With r2SCAN, we obtain for a (130)-oriented Pt3Cu2Ga2 surface [Ibam] a work function Φ of 4.78 eV.
With r2SCAN, we obtain for MgRuSb [F-43m] a B_0 of 111 GPa.
Experimentally, CsSeH (Pm-3m) has a formation enthalpy of -36.7 kcal/mol (298 K). With HSE06, we obtain for cesium hydrogen selenide (CsSeH) [Pnna] a formation energy of -0.79 eV atom⁻¹.
Calculations on Cs2InRhTe2Se2 [R-3m] (temperature: 300, doping: 20) with scattering in proportion to the density of states in r²SCAN with spin-orbit coupling yield a Seebeck coefficient α with DOS-proportional scattering at an n-type carrier density of 10²⁰ cm⁻³ and 300 K of -100 μV K⁻¹ and a S (p = 10²⁰ cm⁻³, T = 300 K, τ⁻¹ ∝ DOS) of 80 μV K⁻¹.
With r2SCAN, we obtain for CaLaIrSn [Pnma] a G-modulus of 23 GPa and a Young's modulus of 57 GPa.
Calculations on a (001)-oriented Ti3Re2AuHg surface [P4/mmm] with r2SCAN yield a surface energy σ of 0.98 J/m².
Calculations on Ge2Nb9S6 [P-62m] with r2SCAN yield an energy relative to competing phases of 64 meV per atom and a density of states at the Fermi level of 0.52 per eV per atom.
With HSE06, we obtain for AgCu3TiS4 [P-43m] a net spin moment of 0.00 μB per atom.
Calculations on IrMo17S36 [Cm] with HSE06+D3 (remark: the magnetic order is undecided) yield a net spin moment of 0.02 μB per atom.
With r2SCAN, we obtain for LiScHf4Zr15O39 [P1] a volume of 11.8 A^3/atom.
Calculations on the (110) surface of Ta6Co8Be15 [Fm-3m] (no spin) with r2SCAN yield a surface energy σ of 2.91 J/m².
With r²SCAN+rVV10, we obtain for indium (In) [Pm-3n] a formation energy of 0.05 eV atom⁻¹.
Calculations on Ca3NTe [Pm-3m] with r2SCAN yield a volume of 22.8 A^3/atom.
Calculations on ThZr5C5N [P2_1/m] with r2SCAN yield a formation energy of -1.05 eV atom⁻¹.
Calculations on Ni3Ru2Al6 [Immm] with LDA yield a net spin moment of 0.00 μB per atom.
With r2SCAN, we obtain for a (100)-oriented LiSrLa3ZnSb2O12 surface [Pc] a surface energy σ of 1.17 J/m².
With r2SCAN, we obtain for a (111)-oriented L21 Pd2ZrAl surface a work function Φ of 4.59 eV.
With r2SCAN, we obtain for HfNiPb [F-43m] a volume of 19.5 A^3/atom.
With r²SCAN+rVV10, we obtain for Zn3GeTe5 [P1] a net spin moment of 0.00 μB per atom.
With r²SCAN+U+rVV10, we obtain for a (101)-oriented NaCrF6 surface [P-1] an ionisation energy of 8.65 eV.
Calculations on ordered CoSe0.5S1.5 [Pm] with r2SCAN yield a B_0 of 112 GPa.
Calculations on a dilute Cu dopant in TaNbC [P3m1] with r2SCAN yield a solution energy of Cu relative to its pure element of 2.76 eV, a copper solution energy E_sol at saturation of 2.76 eV, a misfit volume of Cu of -3.1 Å³ and an enthalpy of solution at saturation relative to that from the pure element of 0.00 eV.
Calculations on NaLi2Sb [Fm-3m] with the study of doping limits (r²SCAN, against HSE06's band edges) yield a VBM-referenced Fermi energy at the hole-doping limit of -0.85 eV and an n-type pinning energy below the CBM of 0.21 eV.
Calculations on CsNi3In4 [R-3m] with r²SCAN+rVV10 yield a B_0 of 35 GPa.
With r2SCAN, we obtain for AuHf30C15PBr29 [Cm] a formation energy of -1.32 eV atom⁻¹.
With r2SCAN, we obtain for Al8CON6 [Pmn2_1] a G-modulus of 121 GPa and a Young's modulus of 302 GPa.
Calculations on ScPt5Ge [P4/mmm] with LDA yield a B_0 of 232 GPa.
With r²SCAN+rVV10, we obtain for a (001)-oriented Mo2O4(AsO4)F surface [P-42_1m] a VBM depth below vacuum (semi-local functional) of 9.34 eV and an E_vac − E_CBM (semilocal DFT) of 6.36 eV.
With HSE06, on the structure from r²SCAN+U, of the electrons alone, at long wavelengths, we obtain for NaBa8Cu3(AsO4)7(SO4) [P1] a refractive index n of 1.647 and a birefringence Δn of 0.038.
Calculations on ScMoO3 [P-1] with HSE06 yield a calculated E_gap of 2.71 eV.
Calculations on a (001)-oriented V24Si24SbAs22Te surface [P4mm] (slab: large) with r2SCAN yield a ΔE_H* (r2SCAN) of -0.18 eV, an adsorption energy of OH calculated with the r²SCAN functional of 0.06 eV and a r²SCAN adsorption energy difference ΔE_H − ΔE_OH of -0.24 eV.
Calculations on interstitial hydrogen in CoNi3Si6P2 [R-3m] with r2SCAN (remark: in a cell of 12 atoms) yield an interstitial hydrogen binding energy of -1.03 eV and a volume change on inserting one H atom of 11.2 Å³.